Computed values

[r2SCAN] magnesium platinum fluoride MgPtF6 in R-3: high-frequency dielectric constant ε∞ (r2SCAN) = 2.55
[r2SCAN] rock-salt ZnO: Eb (hydrogenic donor) = 5.94 meV, hydrogenic donor radius = 50.1 angstrom, static dielectric constant for point-charge screening = 24.4
[r²SCAN+rVV10] strontium lanthanum rhodium silicide SrLa2Rh3Si3 in Pmmn: volume = 21.1 Å3/atom
[r2SCAN] K4Mo3O10(OH)2 in P1: volume = 16.6 Å3/atom
[r2SCAN] barium copper nickel nitride Ba2CuNiN2 in P2_1/m: volumetric mass density = 5.70 g/cm³, cohesive energy per atom = 4.23 eV atom⁻¹
[r2SCAN] TiGeSi in Fdd2: magnetization M = 0.00 μB/atom
[RPBE harmonic vibrations] −2% strained Rh3Ge/Rh(111) surface at 285 °C: C-O bond stretching frequency of CO in the on-top position = 2032 cm^-1
[PBE] mercury indium arsenide HgInAs2 in I-42d: volumetric mass density = 6.57 g/cm³, decomposition energy ΔEd (compound minus competing phases) = 171 meV atom⁻¹, cohesive energy per atom = 2.06 eV atom⁻¹, DOS at the Fermi level = 0.66 per eV per atom
[rev-vdW-DF2] Ti2BBr2 in R-3m: volumetric mass density = 4.92 g/cm³, decomposition energy ΔEd (compound minus competing phases) = 39 meV atom⁻¹, DOS at the Fermi level = 0.33 per eV per atom
[r2SCAN] cesium lithium tungsten oxide CsLiWO4 in C222_1: calculated minimum direct band gap = 5.22 eV
[r²SCAN+rVV10] BaSbO2Br in P4/nmm: ΔEf = -2.06 eV atom⁻¹
[r2SCAN] Ca2PtGe in Amm2: volumetric mass density = 5.81 g/cm³, decomposition energy ΔEd (compound minus competing phases) = 71 meV atom⁻¹, cohesive energy per atom = 4.29 eV atom⁻¹, DOS at the Fermi level = 0.53 per eV per atom
[r²SCAN+rVV10] potassium lanthanum telluride KLaTe2 in R-3m: ΔEf = -1.75 eV atom⁻¹
[r²SCAN+rVV10] Ba3YTe2Se3 in P6_3/mcm: ΔEf = -2.11 eV atom⁻¹
[r²SCAN+rVV10] lithium uranium oxide Li4UO5 in I4/m: ΔEf = -2.73 eV atom⁻¹; vs measured: formation enthalpy -2639.4 kJ/mol (298.15 K, solution calorimetry)
[r²SCAN+rVV10] iron sulfide Fe5S12 in P-1, no spin: calculated VBM–CBM gap = 0.00 eV